Crystal  Case  Functional  Remark  Result
Si(100) 2×1 with both atoms of every dimer bearing one H  etch step (*Si)2(*SiH)Si(OH) + H2O(g) + NH3(g) → (*Si)2Si(OH)2 + *SiH2 + NH3(g) (H2O breaking the Si-Si dimer bond, with NH3 as the proton's relay), surface unit cell of 1.18 nm²  r²SCAN+rVV10  the saddle covers only part of the step  silicon-oxygen distance in the transition-state geometry, for the bond that forms 1.76 Å; nitrogen-hydrogen distance in the transition-state geometry, for the bond that forms 1.09 Å; silicon-hydrogen distance in the transition-state geometry, for the bond that forms 2.88 Å; oxygen-hydrogen distance in the transition-state geometry, for the bond that breaks 1.53 Å; nitrogen-hydrogen distance in the transition-state geometry, for the bond that breaks 1.02 Å; Si-Si distance at the transition state, a bond that the reaction breaks 2.96 Å
SiO2 (amorphous, dried, strained exposed Si, 1.4 free OH/nm²)  reaction SiH3Cl → SiH3* + Cl* (opening one of the surface's Si-O bonds), 1.45 nm² surface unit cell  r²SCAN+rVV10  an unconfirmed saddle; one patch of a glass that a learned potential made; the slab has a lower form  Si–O separation at the saddle point for the bond that forms 2.06 Å; Cl–Si separation at the saddle point for the bond that forms 2.25 Å; Si–Cl separation at the saddle point for the bond that breaks 2.22 Å; O–Si separation at the saddle point for the bond that breaks 1.84 Å; TS imaginary frequency (lower bound) 105 cm⁻¹
beta-Si3N4 (0001) surface bearing 6.0 NH2 and 6.0 NH per nm²  etch step (*N)SiF3 + H2O(g) → *NH + SiF3(OH)(g) (H2O breaking the last Si-N back bond; once the site has reacted with 2 HF; the site also has a dative bond), surface unit cell of 1.50 nm²  r²SCAN+rVV10  the reference surface relaxed to a lower form  silicon-oxygen distance in the transition-state geometry, for the bond that forms 1.93 Å; nitrogen-hydrogen distance in the transition-state geometry, for the bond that forms 1.49 Å; oxygen-hydrogen distance in the transition-state geometry, for the bond that breaks 1.10 Å; silicon-nitrogen distance in the transition-state geometry, for the bond that breaks 2.04 Å; minimum possible magnitude of the TS imaginary frequency 520 cm⁻¹